DFT results

hydroxylated α-cristobalite SiO2(101) (single silanols, 4.9 OH/nm²), Cl atom (in Cl3HOW; bonded to W; one of 2 alike) of the adsorbed product of the step O-WCl4* + H2O → O-WCl3(OH)* + HCl (earlier: WCl5 binds at O-H and loses Cl as HCl), adsorbed at a surface density of 0.61 × 10¹⁴ per cm²; r²SCAN+rVV10 (remark: the product may have lower forms); bond distance R(Cl–W): 2.26 angstrom; height h above the top non-H atom of the adsorbate-free slab: 2.6 angstrom